Simulation summary

Compound, Space group, Functional, net spin moment [Bohr magnetons per atom]
Fe₂PdCl₈, C2/m, r2SCAN+U+rVV10, 0.00